Simulation summary

According to DFT-HSE06, Li$_2$AuCu$_3$ (space group P4/mmm) (at the lattice parameters of Pd$_2$AuCu$_3$) has a density of states within about 0.2 eV of the Fermi level of 0.266 states/eV per atom.